Simulation summary

| Crystal | Space group | Method | Result |
|---|---|---|---|
| Ba3CaLa2Fe6O16 | P4mm | r2SCAN+U | largest atomic moment 3.87 μB; magnetisation 0.00 T; lead of parallel spins over the best other order -286 meV per magnetic atom |
| Hf3Ti3BBi2 | P-62m | DFT-r2SCAN | largest atomic moment 0.67 μB; magnetisation 0.00 T; size of the spin polarisation at Fermi level 0.00 %; lead of parallel spins over the best other order -10.8 meV per magnetic atom |